r²SCAN gives a neutral Eu vacancy in Eu3NbO6 (space group P21/c) (site 2a at 0 0 0, Eu-rich) a formation energy of 3.69 eV. HSE gives As on Si's site in MgHgSi2P4 (space group I-4) (site 2d at 0 0.5 0.75) a transition level above valence band (+1/0) of 1.72 eV, a transition level below conduction band (+1/0) of 0.48 eV, a transition level above valence band (0/-1) of 1.90 eV and a transition level below conduction band (0/-1) of 0.30 eV. HSE predicts that the (011) orthorhombic LaO12Y7 surface (space group I212121) (terminated by YO3 over 2 Y, from the bulk band edges) has an ionization energy of 5.72 eV. HSE predicts that interstitial H in BiCuW2O8 (space group P-1) has a transition level above valence band (+1/0) of 1.53 eV, a transition level below conduction band (+1/0) of 0.82 eV, a transition level above valence band (0/-1) of 2.13 eV and a transition level below conduction band (0/-1) of 0.21 eV. r²SCAN gives a configurationally random alloy of Zr0.625Hf0.375O2 (space group Pbca) a formation energy of -3.75 eV/atom. r²SCAN predicts that the (001) surface of Ta5GeB2 (space group I4/mcm) (ending in half a plane of Ge over 2 Ta) has a tensile surface stress averaged over directions of 3.6 N/m. r²SCAN predicts that a configurationally random alloy of Fe0.267Co0.733Al (space group Pm-3m) has a mean sizes of spin moments in atomic spheres (Co) of 0.07 μB and a mean sizes of spin moments in atomic spheres (Fe) of 0.55 μB. r²SCAN predicts that the (100) surface of La12YSn3 (space group P4/mmm) (ending in 8 La over La4YSn3) has a work function of 3.00 eV. r²SCAN predicts that the (111) cubic Al18Mg3Mn2 surface (space group Fd-3m) (terminated by Mg over 3 Al) has a work function of 4.07 eV. HSE predicts that a (10-10)-oriented surface of catangasite (Ca3Ga3O14Si2Ta) (terminated by O over Ca, from the bulk band edges) has an ionization energy of 8.79 eV. r²SCAN predicts that the (110) cubic Al4Pt13Y6 surface (space group Im-3m) (terminated by 2 Al over Pt) has a work function of 4.09 eV. r2SCAN with HSE06 band edges gives As vacancy in BiAsO4 (space group P21/c) (in the growth that favours it most) a formation energy with Fermi level at valence band top (charge +2) of 0.89 eV, a formation energy with Fermi level at valence band top (charge 0) of 4.71 eV, a formation energy with Fermi level at valence band top (charge -1) of 6.42 eV, a formation energy with Fermi level at valence band top (charge -2) of 8.97 eV, a formation energy with Fermi level at valence band top (charge -3) of 11.61 eV and a formation energy with Fermi level at valence band top (charge -5) of 15.79 eV. r2SCAN+rVV10 gives trigonal Au3Ba7Sr (space group P3m1) a layer thickness between outermost nuclei of 3.50 Å, a layer strain when freed of 1.7 %, a layer spacing in the crystal of 7.49 Å and a shortest contact between layers of 4.69 Å. r2SCAN+rVV10 predicts that the (001) surface of AgInGa4Te8 (space group C2) (ending in Te over AgGa and, on the other side, ending in Te over Ga, Te and Te) has a mean surface energy of 0.46 J/m² and a mean tensile surface stress averaged over directions of 0.2 N/m. r2SCAN with HSE06 band edges predicts that a K_Ba center in orthorhombic Ba2CaF6 (space group Immm) (remark: further charges may be stable) has an emission width at 300 K (electron capture at charge 0) of 1.03 eV. HSE predicts that the (011) orthorhombic AsCs3Se4 surface (space group Pnma) (terminated by Se over Cs, from the bulk band edges) has an electron affinity of 2.82 eV.